Si-Si bond breaking by HF in the presence of H3O⁺ in water for silicon modeled as a Si(SiH3)2F-SiH3 cluster, extra explicit H2O: 3, etchant: 1 mol/L, preassociated, mechanism: associative by ωB97M-V/SMD//B3LYP-D4 (remark: this method missed its lab check) -> Gibbs energy of the reactant complex relative to the separated reactants (25 °C) 33.4 kJ/mol, Gibbs energy of the intermediate relative to the separated reactants (adduct, 25 °C) 54.3 kJ/mol, Gibbs energy of the second transition state relative to the separated reactants (Si-Si breaks and 3 H transfers, 25 °C) 126.4 kJ/mol, Gibbs energy of the product complex relative to the separated reactants (25 °C) -80.2 kJ/mol